Calculated properties

Mn3Co3Ga2 (Pmmm)
functional: DFT-r2SCAN
D_calc: 7.82 g/cm3
energy above the convex hull of competing phases: 40 meV/atom
cohesive energy: 3.89 eV per atom
total DOS at the Fermi energy: 0.53 per eV per atom

B3O6Pr (C2/c)
functional: DFT-HSE06
remark: 4f levels left out
computed band gap: 7.40 eV

Bi2Ge2S5 (P-3m1)
functional: Meep, on r2SCAN+D4 with the gap of HSE06
polarization extinction ratio (PER) of the wire grid at 193 nm: 8.2 dB
wire grid polarizer transmission (193 nm): 25 %

AgInTe2 (I-42d)
functional: DFT-r2SCAN
D_calc: 5.82 g/cm3
energy above the convex hull of competing phases: -37 meV/atom
cohesive energy: 2.83 eV per atom
measured: density 6.12 g/cm³ (chalcopyrite, X-ray), cohesive energy 2.68 eV per atom (heat of atomization)

AsNiO3 (P-31m)
functional: r2SCAN+U
αV/3 (r2SCAN+U, full QHA, 300 K): 6.5 ppm/K
fraction of the positive contribution to thermal expansion canceled by modes with negative Grüneisen parameters at 300 K (r2SCAN+U): 4 %
product of the modulus of elasticity E and the squared mean coefficient of linear thermal expansion at 300 K from r2SCAN with a Hubbard U correction: 5.3 J/(m³ K²)

BaO6Pb2Sr (Fm-3m), (211) facet
functional: DFT-r2SCAN
remark: perhaps lowered by a distortion
surface energy σ: 0.88 J m⁻²

N3Zr4 (C2/m)
functional: DFT-r2SCAN
intermediate-to-maximum principal plasma frequency ratio: 0.99
solar-weighted absorptance of a planar surface: 40 %
visible light transmittance of a film 10 nm thick: 19 %
negative of the ratio of the real to the imaginary part of the permittivity at 633 nm: 0.00
optical reflectivity at a wavelength of 633 nm: 58 %
reflectivity difference ΔR between polarisations at λ = 633 nm: 2 points

Ge2O5Sr (Cmce)
functional: DFT-HSE06
computed smallest valence-to-conduction band separation at the same k-point: 4.12 eV
computed E_gap with SO coupling: 4.11 eV

HfZr9In2 (P4/mmm)
functional: Eliashberg theory (on r2SCAN's linear response, with PBEsol's spin-orbit correction)
Sommerfeld constant from r2SCAN with any spin-orbit coupling correction included: 37.05 mJ/(mol K²)
anisotropic Eliashberg Tc with the r2SCAN functional (incl. SOC correction, if any): 1.7 K
electron-phonon coupling parameter λel-ph: 0.56
superconducting critical temperature Tc from the isotropic Eliashberg equations: 1.7 K
superconducting gap variation across the Fermi surface (r2SCAN, SOC-corrected where applicable): 41 %
r2SCAN London penetration depth λL in the clean limit, including any SOC correction: 89 nm

Bi2CsPt2 (C2/m), (100) facet
functional: r2SCAN+rVV10
work function Φ: 1.54 eV

A15 V3Au (Pm-3n), (321) surface
functional: DFT-r2SCAN
work function Φ: 3.95 eV

Cr3S4-type FeTi2S4 (C2/m)
functional: DFT-r2SCAN
volume per atom: 16.9 Å^3/atom

Pd3Pb (Pm-3m)
functional: DFT-r2SCAN
net magnetic moment μ: 0.00 μ_B/atom

Ba3Bi4Li4 (Immm)
functional: Meep, on r2SCAN
polarization extinction ratio (PER) of the wire grid at 365 nm: 37.2 dB
wire grid polarizer transmission (365 nm): 64 %

Ag6Au7 (R-3m)
functional: DFT-r2SCAN
volume per atom: 18.6 Å^3/atom

Ca2OSb2Sr2 (I4/mmm)
functional: Boltzmann equation in r2SCAN
fractional contribution of intermode tunnelling to κph at T = 300 K from the phonon Boltzmann equation in r2SCAN: 3.78 %
ratio of largest to smallest principal lattice thermal conductivity at 300 K from the phonon Boltzmann equation at the r²SCAN level: 2.35
r2SCAN BTE phonon thermal conductivity κph in the direction of poorest heat conduction at 300 K: 2.06 W/mK
average phonon broadening relative to mode frequency at 300 K from the BTE with the r2SCAN functional: 2.88 %
average lattice thermal conductivity at 300 K (r2SCAN): 3.92 W/mK

rosenhahnite (Ca3H2O10Si3)
functional: DFT-r2SCAN
G: 47 GPa
E-modulus: 117 GPa

InLiO4Pb (Imma)
functional: DFT-r2SCAN
r2SCAN Boltzmann-transport lattice thermal conductivity κl along the best-conducting direction at 300 K: 8.22 W/mK

Ag3Al5 (Cm)
functional: anisotropic Eliashberg theory in r2SCAN
anisotropic Eliashberg Tc with the r2SCAN functional (incl. SOC correction, if any): 0.0 K

Co7Mn2Tb3 (R-3m)
functional: DFT-r2SCAN
G: 34 GPa
E-modulus: 94 GPa

AsBi4Se7 (P-3m1)
functional: rev-vdW-DF2
net magnetic moment μ: 0.00 μ_B/atom

Ge2KO6Y (C2/c)
functional: r2SCAN with independent particles and HSE06's gap, at long wavelengths
static birefringence Δn (IPA): 0.036
long-wavelength refractive index (IPA): 1.72

ILi (P63/mmc)
functional: Boltzmann equation in r2SCAN+rVV10
average phonon broadening relative to mode frequency at 300 K from the BTE with the r2SCAN functional: 24.17 %

D019 AlTi3, wavelength: 633, thickness: 10
functional: DFT-PBEsol
yellowness (b*): -2
CIELAB chroma C*ab: 2
solar-weighted absorptance of a planar surface: 39 %
visible light transmittance of a film 10 nm thick: 17 %
bandwidth of hyperbolic dispersion: 0.00 eV
reflectivity difference ΔR between polarisations at λ = 633 nm: 0 points